DFT results

threefold-coordinated Ge atom with three Ge neighbors close to the interface of Ge(001) with nitrided GeO2, 0.9 Å into the Ge from interface 1, total charge 0, reaction: Ge• + H2 → Ge-H + H; RPBE (remark: one path at one site in one model; the released atom ends up bonded, not free; an end point may not be fully relaxed; not checked against measurements); energy of the initial state with respect to the neutral dangling bond plus free H2: 0.62 eV; reaction energy from isolated reactants to isolated products: 1.86 eV
threefold-coordinated Si atom bonded to two Si and one O, close to the Al2O3/Si(001) interface, 0.6 Å into the Si from interface 1, the upper (001) face of Si against Al2O3, total charge 0, reaction: Si• + H2 → Si-H + H; r²SCAN (remark: one path at one site in one model; the released atom ends up bonded, not free; may include a change elsewhere in the stack; the same calculation in HSE06 missed its lab check); energy of the initial state with respect to the neutral dangling bond plus free H2: 0.13 eV; TS energy referenced to the separated reactants, neutral dangling bond and gas-phase H2: 0.97 eV; reaction energy from isolated reactants to isolated products: 1.24 eV
Ga dangling bond back-bonded to three N atoms near the interface of SiO2 on the polar faces of GaN, 0.7 Å into the GaN from interface 1, the Ga face, (0001), of GaN against SiO2, total charge 0, reaction: Ga• + H2 → Ga-H + H; LC-ωPBE (remark: one path at one site in one model; the released atom ends up bonded, not free; an end point may not be fully relaxed; not checked against measurements); energy of the initial state with respect to the neutral dangling bond plus free H2: 0.05 eV; TS energy referenced to the separated reactants, neutral dangling bond and gas-phase H2: 0.96 eV; final-state energy relative to the isolated neutral dangling bond and gas-phase H2: 0.49 eV; reaction energy from isolated reactants to isolated products: 1.04 eV
a Si dangling bond (backed by three O) near the interface of SiO2 on Si0.75Ge0.25(110) strained to Si, 4.3 Å into the amorphous SiO2 from interface 2, total charge 0, reaction: Si• + H2 → Si-H + H; r²SCAN (remark: one path at one site in one model; the reactants have a lower arrangement; the same calculation in HSE06 missed its lab check); energy of the initial state with respect to the neutral dangling bond plus free H2: 0.31 eV